| crystal | symmetry | case | theory | remark | result |
|---|---|---|---|---|---|
| PbTa2V2O11 | #166 | - | rSCAN | doubtful: it includes the strain energy of another functional's geometry | formation energy per atom -2.7 eV atom⁻¹ |
| Sc3HfCu2 | #123 | - | r2SCAN+SOC | - | electronic DOS in a window of about ±0.4 eV centered on the Fermi energy 0.904 states/eV per atom |
| Zr3Ti2N5 | #71 | - | LDA | - | electronic DOS in a window of about ±0.2 eV centered on the Fermi energy 0.364 states/eV per atom |
| SrZrSb2O8 | #65 | - | HSE06 | - | cell volume per atom 13 Å³ per atom |
| Ba4In4As3P | #6 | - | HSE06 | doubtful: it includes the strain energy of another functional's geometry | mixing enthalpy with respect to Pnma BaInP and Pnma BaInAs 1.377 meV atom⁻¹ |
| MnPt2Se6 | C2/m | sheet, 1 layer | HSEsol | - | E_vac − E_CBM 4.9 eV |
| TlAlI4 | P21/c | neutral I vacancy (site 2 of 4), 24-atom cell | mBJ | - | total magnetization of the cell 1 Bohr magnetons; highest spin magnetic moment among all atomic sites 0.181 Bohr magnetons |
| In3Ga2ScN6 | #25 | - | HSE06 | - | mixing enthalpy with respect to Pmm2 Ga5ScN6 and Pmm2 In5ScN6 24.48 meV atom⁻¹ |
| WPt14Pd | P4/mmm | neutral Pt vacancy (site 5 of 5), 32-atom cell, from the pure elements | BEEF-vdW | doubtful: it includes the strain energy of another functional's geometry | E_f 0.8 eV |
| Cs2AuP | #63 | - | LDA | - | formation energy per atom -0.5 eV atom⁻¹ |
| Mg2Rh | #140 | Cd on the Mg site, 1 in 16 | HSE06 | - | electronic DOS in a window of about ±0.4 eV centered on the Fermi energy 0.266 states/eV per atom |
| Bi2SSeTe | #6 | - | HSE06+D3 | - | cell volume per atom 30 Å³ per atom |
| rock-salt CdO | - | Pb on the Cd site, 1 in 16 | r²SCAN | - | electronic DOS in a window of about ±0.4 eV centered on the Fermi energy 0.021 states/eV per atom |
| Rb2AsOF5(100) surface | #107 | 5.9 Å film | HSE06 | - | calculated minimum vertical band gap 5.580 eV |
| La2NiGa6 | Fm-3m | (110) surface, 9.4 Å film | HSE06 | - | calculated band-gap energy 0.0 eV |
| In2Al5GaTeSe3S4 | Cm | - | rVV10 | - | cell volume per atom 26 Å³ per atom |